DFT results

We ran r2SCAN on P21/c HfO2 with 6.25% of the cations replaced by Sn (Hf30Sn2O64 SQS supercell, one configuration, matched to the polar phase's (001) plane at +2% biaxial strain, own lowest-energy orientation) (remark: not checked against measurements) and found that its min(a_pc, b_pc, c_pc) is 5.125 Å, its intermediate edge length of the pseudocubic cell is 5.128 Å and its max(a_pc, b_pc, c_pc) is 5.360 Å.
We ran r2SCAN+rVV10 on P42/nmc-phase Hf0.5Zr0.5O2 with 6.25% Sn cation substitution and uncompensated vacancies on 1.56% of the O sites (zero pressure, one Hf15Zr15Sn2O63 SQS) (remark: not checked against measurements) and found that its min(a_pc, b_pc, c_pc) is 5.069 Å, its intermediate edge length of the pseudocubic cell is 5.070 Å and its max(a_pc, b_pc, c_pc) is 5.209 Å.
We ran PBEsol on antipolar orthorhombic (Pbca) Hf0.5Zr0.5O2 with Lu on 12.5% of the cation sites and compensating vacancies on 3.12% of the O sites (stress-free, one quasi-random Hf14Zr14Lu4O62 cell) (remark: not checked against measurements) and found that its min(a_pc, b_pc, c_pc) is 5.055 Å, its intermediate edge length of the pseudocubic cell is 5.100 Å and its max(a_pc, b_pc, c_pc) is 5.227 Å.
We ran LDA on the nonpolar orthorhombic Pbcn polymorph of Hf0.5Zr0.5O2 (zero pressure, one Hf16Zr16O64 SQS) and found that its min(a_pc, b_pc, c_pc) is 4.946 Å, its intermediate edge length of the pseudocubic cell is 5.132 Å and its max(a_pc, b_pc, c_pc) is 5.583 Å.
When Hf0.25Zr0.75O2 in the tetragonal P42/nmc structure with Ba replacing 6.25% of the cations, charge-balanced by vacancies on 3.12% of the O sites (zero pressure, one Zr23Hf7Ba2O62 SQS) is calculated with HSE06 (remark: not checked against measurements; the tetragonal cell is distorted, and is tetragonal only on average), the min(a_pc, b_pc, c_pc) is 5.112 Å, the intermediate edge length of the pseudocubic cell is 5.176 Å and the max(a_pc, b_pc, c_pc) is 5.178 Å.
We ran r2SCAN on tantalum- and nitrogen-doped tetragonal HfO2 (space group P42/nmc) with Ta on 3.12% of the cation sites and N on 1.56% of the anion sites (zero pressure, one Hf31TaO63N SQS) (remark: not checked against measurements; the tetragonal cell is distorted, and is tetragonal only on average) and found that its min(a_pc, b_pc, c_pc) is 5.067 Å, its intermediate edge length of the pseudocubic cell is 5.092 Å and its max(a_pc, b_pc, c_pc) is 5.236 Å.
We ran r2SCAN on polar orthorhombic Hf0.5Zr0.5O2 (space group 29) with cation-site Gd at 6.25% and compensating O vacancies on 1.56% of the O sublattice (Hf15Zr15Gd2O63 SQS supercell, one configuration, matched to the polar phase's (001) plane at +3% biaxial strain, own lowest-energy orientation) (remark: not checked against measurements) and found that its min(a_pc, b_pc, c_pc) is 4.992 Å, its intermediate edge length of the pseudocubic cell is 5.222 Å and its max(a_pc, b_pc, c_pc) is 5.443 Å.
When the monoclinic P21/c phase of Hf0.75Zr0.25O2 with 1.56% uncompensated vacancies on the O sublattice (zero pressure, one Hf24Zr8O63 SQS) is calculated with HSE06 (remark: not checked against measurements), the min(a_pc, b_pc, c_pc) is 5.133 Å, the intermediate edge length of the pseudocubic cell is 5.180 Å and the max(a_pc, b_pc, c_pc) is 5.303 Å.
When Gd-doped m-Hf0.5Zr0.5O2 (P21/c), 12.5 cat% Gd, with 3.12% compensating O vacancies (Hf14Zr14Gd4O62 SQS supercell, one configuration, matched to the polar phase's (111) plane at +2% biaxial strain, own lowest-energy orientation) is calculated with r2SCAN (remark: not checked against measurements), the min(a_pc, b_pc, c_pc) is 5.041 Å, the intermediate edge length of the pseudocubic cell is 5.183 Å and the max(a_pc, b_pc, c_pc) is 5.355 Å.
When tetragonal (P42/nmc) HfO2 with Sn on 3.12% of the cation sites (stress-free, one quasi-random Hf31SnO64 cell) is calculated with r2SCAN (remark: not checked against measurements; the tetragonal cell has distorted in this method), the min(a_pc, b_pc, c_pc) is 5.064 Å, the intermediate edge length of the pseudocubic cell is 5.079 Å and the max(a_pc, b_pc, c_pc) is 5.214 Å.
We ran r2SCAN+rVV10 on Hf0.5Zr0.5O2 in the tetragonal P42/nmc structure with Be replacing 3.12% of the cations, charge-balanced by vacancies on 1.56% of the O sites (Zr16Hf15BeO63 SQS supercell, one configuration, matched to the polar phase's (111) plane at 0% biaxial strain, own lowest-energy orientation) (remark: not checked against measurements; the tetragonal cell is distorted, and is tetragonal only on average) and found that its min(a_pc, b_pc, c_pc) is 5.070 Å, its intermediate edge length of the pseudocubic cell is 5.092 Å and its max(a_pc, b_pc, c_pc) is 5.154 Å.
When monoclinic (P21/c) ZrO2 with Y on 6.25% of the cation sites and compensating vacancies on 1.56% of the O sites (stress-free, one quasi-random Zr30Y2O63 cell) is calculated with r2SCAN+rVV10, the min(a_pc, b_pc, c_pc) is 5.169 Å, the intermediate edge length of the pseudocubic cell is 5.227 Å and the max(a_pc, b_pc, c_pc) is 5.328 Å.
When P21/c ZrO2 with 25% of the cations replaced by Ge (zero pressure, one Zr24Ge8O64 SQS) is calculated with r2SCAN (remark: not checked against measurements; the monoclinic phase is strongly distorted), the min(a_pc, b_pc, c_pc) is 5.030 Å, the intermediate edge length of the pseudocubic cell is 5.047 Å and the max(a_pc, b_pc, c_pc) is 5.398 Å.
We ran PBEsol on antipolar o-Hf0.5Zr0.5O2 (Pbca) with Ge substituted at 6.25% of the cation sites (Hf15Zr15Ge2O64 SQS supercell, one configuration, matched to the polar phase's (111) plane at -3% biaxial strain, own lowest-energy orientation) (remark: not checked against measurements) and found that its min(a_pc, b_pc, c_pc) is 4.951 Å, its intermediate edge length of the pseudocubic cell is 4.997 Å and its max(a_pc, b_pc, c_pc) is 5.174 Å.
When La-doped m-HfO2 (P21/c), 6.25 cat% La, with 1.56% compensating O vacancies (Hf30La2O63 SQS supercell, one configuration, matched to the polar phase's (111) plane at -3% biaxial strain, own lowest-energy orientation) is calculated with PBEsol (remark: not checked against measurements), the min(a_pc, b_pc, c_pc) is 5.072 Å, the intermediate edge length of the pseudocubic cell is 5.133 Å and the max(a_pc, b_pc, c_pc) is 5.302 Å.
We ran r2SCAN+rVV10 on tetragonal (P42/nmc) Hf0.5Zr0.5O2 with Sr on 3.12% of the cation sites and compensating vacancies on 1.56% of the O sites (clamped to the polar phase's (111) plane at -3% biaxial strain, in its own lowest orientation, one quasi-random Zr16Hf15SrO63 cell) (remark: not checked against measurements; the tetragonal cell is distorted, and is tetragonal only on average) and found that its min(a_pc, b_pc, c_pc) is 5.108 Å, its intermediate edge length of the pseudocubic cell is 5.117 Å and its max(a_pc, b_pc, c_pc) is 5.249 Å.
We ran PBEsol on Nd:ZrO2 in the antipolar Pbca phase, 12.5 cation% Nd, with compensating V_O on 3.12% of O sites (zero pressure, one Zr28Nd4O62 SQS) (remark: not checked against measurements) and found that its min(a_pc, b_pc, c_pc) is 5.112 Å, its intermediate edge length of the pseudocubic cell is 5.158 Å and its max(a_pc, b_pc, c_pc) is 5.237 Å.
When dual cation-doped m-Hf0.5Zr0.5O2 (P21/c) with Y on 12.5% and Ti on 6.25% of cation sites and charge-compensating vacancies on 3.12% of O sites (zero pressure, one Hf13Zr13Y4Ti2O62 SQS) is calculated with PBEsol (remark: not checked against measurements), the min(a_pc, b_pc, c_pc) is 5.157 Å, the intermediate edge length of the pseudocubic cell is 5.212 Å and the max(a_pc, b_pc, c_pc) is 5.280 Å.
We ran r2SCAN on antipolar orthorhombic (Pbca) Hf0.5Zr0.5O2 with La on 6.25% of the cation sites, Si on 3.12% of the cation sites and compensating vacancies on 1.56% of the O sites (stress-free, one quasi-random Zr15Hf14La2SiO63 cell) (remark: not checked against measurements) and found that its min(a_pc, b_pc, c_pc) is 5.056 Å, its intermediate edge length of the pseudocubic cell is 5.126 Å and its max(a_pc, b_pc, c_pc) is 5.256 Å.
We ran HSE06 on Mo-doped t-Hf0.5Zr0.5O2 (P42/nmc) with 12.5% of cation sites substituted and 6.25% of cation sites vacant for charge compensation (zero pressure, one Zr14Hf12Mo4O64 SQS) (remark: not checked against measurements; the tetragonal cell is distorted, and is tetragonal only on average) and found that its min(a_pc, b_pc, c_pc) is 5.073 Å, its intermediate edge length of the pseudocubic cell is 5.079 Å and its max(a_pc, b_pc, c_pc) is 5.281 Å.
When ZrO2 in the tetragonal P42/nmc phase with 12.5% aluminum and 12.5% tantalum substitution on the cation sublattice (zero pressure, one Zr24Al4Ta4O64 SQS) is calculated with LDA (remark: not checked against measurements; the tetragonal cell is distorted, and is tetragonal only on average), the min(a_pc, b_pc, c_pc) is 4.963 Å, the intermediate edge length of the pseudocubic cell is 4.997 Å and the max(a_pc, b_pc, c_pc) is 5.147 Å.
We ran LDA on tetragonal ZrO2 (P42/nmc) whose cation sites are 6.25% Al and 6.25% Gd and whose O sites are 3.12% vacant for charge compensation (zero pressure, one Zr28Al2Gd2O62 SQS) (remark: not checked against measurements) and found that its min(a_pc, b_pc, c_pc) is 5.034 Å, its intermediate edge length of the pseudocubic cell is 5.062 Å and its max(a_pc, b_pc, c_pc) is 5.067 Å.
When titanium-doped HfO2, orthorhombic, space group Pbcn (No. 60), 37.5% cation-site doping (zero pressure, one Hf20Ti12O64 SQS) is calculated with PBEsol (remark: not checked against measurements), the min(a_pc, b_pc, c_pc) is 4.779 Å, the intermediate edge length of the pseudocubic cell is 5.072 Å and the max(a_pc, b_pc, c_pc) is 5.638 Å.
When HfO2:V,N (P21/c monoclinic) with 12.5% cation-site V and 6.25% anion-site N (zero pressure, one Hf28V4O60N4 SQS) is calculated with PBEsol (remark: not checked against measurements), the min(a_pc, b_pc, c_pc) is 5.069 Å, the intermediate edge length of the pseudocubic cell is 5.135 Å and the max(a_pc, b_pc, c_pc) is 5.271 Å.